First-principles data

When a free-standing (001) film of 6 cation layers cut from monoclinic (P21/c) ZrO2 (with 1 HF taken up on each face per 27 Å² cell) is calculated with r²SCAN+rVV10 (remark: not checked against measurements), the mean cation Bader charge in cation layer 1 (counted from the surface, mean of both faces) is 2.67 e, the mean cation Bader charge in cation layer 2 (counted from the surface, mean of both faces) is 2.67 e and the mean cation Bader charge in cation layer 3 (counted from the surface, mean of both faces) is 2.67 e.
When an unsupported 6-cation-layer (100) slab cleaved from ferroelectric o-Hf0.5Zr0.5O2 (Pca21) (polar axis c, Hf and Zr in alternate planes, with 1 × (O replaced by 2 F) on each face per 26 Å² cell) is calculated with r²SCAN+rVV10 (remark: not checked against measurements), the mean cation Bader charge in cation layer 1 (counted from the polarization's positive face) is 2.68 e, the mean cation Bader charge in cation layer 2 (counted from the polarization's positive face) is 2.67 e, the mean cation Bader charge in cation layer 3 (counted from the polarization's positive face) is 2.67 e, the mean cation Bader charge in cation layer 4 (counted from the polarization's positive face) is 2.67 e, the mean cation Bader charge in cation layer 5 (counted from the polarization's positive face) is 2.67 e and the mean cation Bader charge in cation layer 6 (counted from the polarization's positive face) is 2.68 e.
When an unsupported 8-cation-layer (011) slab cleaved from ferroelectric o-HfO2 (Pca21) (polar axis c, with 1 × (F⁻ added on the positive face and O replaced by F on the negative face) per 37 Å² cell) is calculated with r²SCAN+rVV10 (remark: not checked against measurements), the mean cation Bader charge in cation layer 1 (counted from the polarization's positive face) is 2.63 e, the mean cation Bader charge in cation layer 2 (counted from the polarization's positive face) is 2.64 e, the mean cation Bader charge in cation layer 3 (counted from the polarization's positive face) is 2.66 e, the mean cation Bader charge in cation layer 4 (counted from the polarization's positive face) is 2.66 e, the mean cation Bader charge in cation layer 5 (counted from the polarization's positive face) is 2.66 e and the mean cation Bader charge in cation layer 6 (counted from the polarization's positive face) is 2.66 e.